crystal, symmetry, case, functional, remark, ionization potential [eV], lab value
(11-20) ordered Mg0.5Hg0.5S surface, R3m, 8.1 Å slab, HSE06@PBE, -, 6.70, -
(110) HfO4Si surface, I41/amd, 7.0 Å slab, HSE06@PBE, -, 9.13, -
(110) zinc-blende BP surface, -, 11.3 Å slab, r2SCAN+rVV10, -, 5.77, -
ordered Sb2S0.5SeTe1.5, -, "neutral Te antisite on the Se site (Te_Se) (6-fold site) in a sheet, calculated in a cell of 20 atoms", PBE+D3(BJ), doubtful, 4.87, -
GaAl2P2As, Imm2, "(010) surface, 17.8 Å film", HSE06@PBE, -, 5.74, -
LiI, Fm-3m, "(001) surface, 14.8 Å film", LDA, -, 6.16, LiI (Fm-3m): ionisation energy = 7.3 eV (photoemission threshold)
Sb2Se2Te, R-3m, "sheet, 2 layers", HSE06, -, 5.34, -
ordered SnS1.5Se0.5, Pm, "freestanding sheet, 3-layer", HSE06, doubtful, 6.73, -
N2OSi2, -, "(010) slab, approximately 8 Å thick, with As on the outermost N sites", HSE06@PBE, -, 5.35, -
(010) ordered AlP0.5As0.5 surface, Cm, 9.9 Å slab, PBE, -, 5.51, -
ordered Sn0.25Ge0.75S0.5Se0.5, Pm, "freestanding sheet, 2-layer", r2SCAN+rVV10, doubtful, 5.11, -
InGaZnO4, R3m, "(11-20) surface, 6.6 Å film", LDA, -, 6.59, -
orthorhombic tridymite (O2Si), C2221, "(110) slab, 13.1 Å slab", PBEsol, -, 6.97, O2Si (amorphous): ionisation energy = 9.4 eV
(110) zinc-blende AlN surface, -, 12.4 Å slab, LDA, -, 5.95, "AlN (P63mc): ionisation energy = 9.5 eV (air-exposed epitaxial film, unchanged after sputter and anneal, synchrotron ARUPS)"
BiSb, R3m, "(11-20) surface, 11.1 Å film", WC, -, 4.40, -
ordered GeTe0.5Se0.5, Pmc21, "freestanding sheet, layer number N = 1", LDA, -, 4.59, -
HfIN, R-3m, "freestanding sheet, 2-layer", r²SCAN, -, 5.24, -
(11-20) ordered Mg0.5Cd0.5Se0.75Te0.25 surface, P3m1, 4.4 Å slab, PBE, -, 6.01, -
PbSnO2, P4/nmm, "sheet, 3 layers", PBE+D3(BJ), doubtful, 3.41, -
(100) CdMnS2 surface, Pmn21, 8.2 Å slab, PBE, -, 5.00, -
(11-20) ilmenite CdO3Sn surface, -, 8.2 Å slab, PBEsol, -, 6.89, -
(110) rock-salt NY surface, Fm-3m, 10.4 Å slab, vdW-DF-C09, -, 2.66, -
AsP, R3m, "(11-20) surface, 21.8 Å film", PBE, -, 4.82, -
(10-10) F3Y surface, P-3m1, 17.0 Å slab, rSCAN, -, 9.49, -